Computed values

r2SCAN predicts that Ni2GaSi3 (C2221, no. 20) has a reflectance at 450 nm of 50 %, a reflectance at 550 nm of 47 %, a reflectance at 633 nm of 48 % and a reflectance at 650 nm of 48 %.
HSE06 gives MgMnCl4 (R-3m, no. 166) a computed bandgap of 4.58 eV.
r2SCAN+U+rVV10 predicts that K6V3Cl14 (P3) has a n(K 3p) per atom summed over filled states of 6.0, a K 3p-band center vs. VBM (occupied states) of -13.53 eV, a n(V 3d) per atom summed over filled states of 3.5, a V 3d-band center vs. VBM (occupied states) of -3.00 eV, a n(Cl 3p) per atom summed over filled states of 5.6 and a Cl 3p-band center vs. VBM (occupied states) of -3.93 eV.
r2SCAN+rVV10 predicts that BaInGeF (P4/nmm, no. 129) has a bare conduction-electron plasma energy E_p of 2.44 eV, a minimum Drude plasma frequency over polarization directions of 0.11 eV, a lowest plasmon energy ħω_pl of 0.85 eV, a transparency bandwidth above the plasmon resonance of 0.68 eV, a solar absorptance of an opaque sample of 60 % and a visible light transmission (VLT) through a 10 nm film of 23 %.